Q: What does r2SCAN+U give for Al<sub>2</sub>VO<sub>5</sub> (Cmcm, No. 63)?
A: The V/N is 10.0 Å3/atom.

Q: What does DFT (PBEsol) give for YNb<sub>3</sub>C<sub>3</sub> (Cm, No. 8)?
A: The V/N is 13.5 Å3/atom.

Q: What does DFT (r2SCAN) give for Mn2CoGeC (P4/mmm)?
A: The V/N is 12.1 Å3/atom.

Task: estimate the DFT (r2SCAN) result for AuPO<sub>3</sub> (Pnna, No. 52).
Answer: V/N 18.5 Å3/atom

Task: estimate the DFT (r2SCAN) result for Zn<sub>3</sub>MoO<sub>6</sub> (P2, No. 3).
Answer: V/N 11.5 Å3/atom

Task: estimate the DFT (PBEsol) result for Nb<sub>8</sub>Co<sub>4</sub>C<sub>9</sub> (C2/m, No. 12).
Answer: V/N 11.0 Å3/atom

Q: What does DFT (r2SCAN) give for MgGa<sub>2</sub>O<sub>2</sub> (P-3m1, No. 164)?
A: The V/N is 12.2 Å3/atom.

Task: estimate the DFT (r2SCAN) result for InSi<sub>6</sub> (P-3m1, No. 164).
Answer: V/N 21.3 Å3/atom